First-principles data

According to rev-vdW-DF2, the CH₃CNHC adsorbate on Rh(111) has a nearest surface Rh distance from adsorbate C of 1.94 Å, a d_max(C-N) within the adsorbate of 1.43 Å, an internal N-H bond length of the adsorbate of 1.03 Å, an intramolecular C–C bond length of the adsorbed species of 1.49 Å and an internal C-H bond length of the adsorbate of 1.10 Å.